Calculated properties

Calculations on Cu substituting for Cd in zinc-blende CdSe (F-43m) (1 in 16) with r²SCAN yield a cell length a of 6.098 angstrom, an avg. dopant–NN distance (4 neighbors) of 2.428 angstrom and a ΔV_atom/V_atom of -2.184 %.